Computed values

## C10H16N2Se2 (P-1), at 1 GPa
DFT (LDA) results
directionally averaged hole effective mass (harmonic mean): 1.784 m_0

## Mg2Al2Se3Te2 (P-3m1)
r2SCAN+D3(BJ) results
directionally averaged hole effective mass (harmonic mean): 0.700 m_0